| Crystal | Space group | System | Method | Remark | Result |
|---|---|---|---|---|---|
| As4S3O | #1 | under biaxial strain of +1.5% in the (001) plane | PET-OMAD-S+D3(BJ) (machine-learned potential) | - | cell volume per atom 20 A^3/atom |
| InCu | #194 | -1.5% strain applied along the [1-100] axis | DFT (PBEsol) | - | lowest zone-center optical phonon frequency (negative if imaginary) 107.9 1/cm |
| TaBiPbBaO6 | #8 | - | DFT (PBEsol) | without LO-TO splitting | top zone-centre optical mode 750 1/cm |
| AgLi2LaP2 | P-3m1 | +3% uniaxial strain along [0001], other dimensions held | GW (G0W0 from r²SCAN) | - | calculated energy gap 0.7 eV |
| Zn2MgS3 | #156 | - | hybrid DFT (HSE06) | - | formation energy -1.2 eV/atom |
| ScPbSnI7 | #8 | - | HSEsol | - | calculated direct gap E_g,dir 2.543 eV |
| SbFeO3 | #6 | - | AM05 | not the ground state | net magnetic moment μ 1.0 μB per atom |
| Ca2SiGeO6 | #26 | - | DFT (r2SCAN) | - | aggregate shear-wave velocity V_S 3.441 km s⁻¹; θ_D from the mean sound velocity 486.4 K |
| Cd2SnSSe2 | #156 | - | DFT (PBEsol) | - | lowest zone-center optical phonon frequency (negative if imaginary) 60.23 1/cm |
| SnIn2MgAs4 | #121 | under biaxial strain of +1.5% in the (001) plane | hybrid DFT (HSE06) | - | lowest zone-center optical phonon frequency (negative if imaginary) 63.98 1/cm |
| CoRhYP2 | #119 | - | MS-PBEl | not the ground state | net magnetic moment μ 0.3 μB per atom |
| FeMn2Mo3W3Nb3 | #44 | - | hybrid DFT (HSE06) | doubtful | calculated energy gap 0.0 eV |